{"formula": "Ba₂YPdO₆ (barium yttrium palladium oxide)", "sg": "Fm3̄m, no. 225", "case": "V_Pd×, 40-atom cell", "xc": "vdW-DF2", "mean density of states in a window of roughly ±0.4 eV centred on E_F [states/eV per atom]": 0.981}
{"formula": "PbSb2O6-type CaSb2O6", "sg": "P-31m", "xc": "G0W0+BSE", "exciton binding energy (lowest direct state) [eV]": 0.852, "spectral position of the lowest-energy bright exciton [eV]": 5.184, "refractive index at 589 nm including excitonic effects": 1.835}
{"formula": "Au₂SrSiSe₄", "sg": "I222, no. 23", "xc": "SCAN+rVV10", "remark": "doubtful: it includes the strain energy of another functional's geometry", "ΔE_f [eV/atom]": -0.77}
{"formula": "ordered BaCuCrTe₂.₅S₀.₅", "sg": "Pm, no. 6", "xc": "r2SCAN", "volume per atom [Å³/atom]": 27.5}
{"formula": "ordered GaP₀.₃₇₅As₀.₆₂₅", "sg": "Cm, no. 8", "case": "V_Ga× (site 6 of 8), 32-atom cell, from the pure elements", "xc": "r²SCAN+D3(BJ)", "remark": "doubtful: it includes the strain energy of another functional's geometry", "energy of formation [eV]": 3.66}
{"formula": "Zr₃Pd₄Sb₄ (zirconium palladium antimonide)", "sg": "P1, no. 1", "case": "V_Sb× (site 3 of 4), 33-atom cell, from the pure elements", "xc": "r²SCAN+SOC", "remark": "doubtful: it includes the strain energy of another functional's geometry", "energy of formation [eV]": 3.02}
{"formula": "Fe₅Co₄ intermetallic", "sg": "I4/mmm, no. 139", "xc": "r2SCAN", "isotropic aggregate V_S [km/s]": 3.606, "θ_D^el [K]": 530.5}
{"formula": "Au₈Zn₂Sn intermetallic", "sg": "C2/m, no. 12", "xc": "HSE06", "remark": "doubtful: it includes the strain energy of another functional's geometry", "ΔE_f [eV/atom]": -0.12}